Computed values

| compound | symmetry | system | functional | remark | result |
|---|---|---|---|---|---|
| 3C-SiC | F-43m | Ag on Si's site, 3C polytype, charge +1, spin 1, about C3v symmetry, nucleus: Ag with 4 C at 2.13 to 2.14 Å, part of the defect, 2.13 Å from the atom with the most spin | PBEsol on HSE06 geometries | - | net spin within the atom's Voronoi cell 0.284 electrons |
| amorphous Si3N4 bearing NH2 and NH, reconstructed and then loaded with 5.2 HF per square nanometre | - | recoil ejection of NH3 from the surface, NH3 given 0.5899 eV along the outward surface normal as one unit, without covalent bonds to the substrate, N 2.21 Å beneath the top atom, 1.16 nm² cell, T = 0 K, one MD run | r2SCAN molecular dynamics | may be off, as the trajectory didn't conserve energy well; a learned potential made the glass | change in NH3 height from 0 to 20.8 fs 0.53 Å; change in NH3 height from 0 to 41.8 fs 1.02 Å; change in NH3 height from 0 to 65.8 fs 1.53 Å; change in NH3 height from 0 to 91.3 fs 2.01 Å; change in NH3 height from 0 to 119.8 fs 2.51 Å; change in NH3 height from 0 to 149.8 fs 3.01 Å |
| SiH3(NMe2) adsorbed on hydroxylated monoclinic ZrO2(-111), with 2.3 terminal OH, 2.3 bridging OH and 2.3 H2O per nm² | - | undissociated, 0.75 molecules/nm² | r2SCAN+rVV10 | - | E_def,surf 2.16 eV; distortion energy of the adsorbate, E_dist,ads 2.73 eV; ΔE_int of the deformed adsorbate and slab -5.92 eV; E_ads,nl (nonlocal dispersion part of the adsorption energy) -0.53 eV |
| gaseous WCl5(NCMe) | - | name: (acetonitrile)pentachlorotungsten | binary-encounter-Bethe (BEB) theory on G0W0 levels//ωB97X-D3(BJ) | not checked against measurements | maximum total ionisation cross section by electron impact 29.9 Å²; electron energy at the peak of the ionisation cross section 68 eV |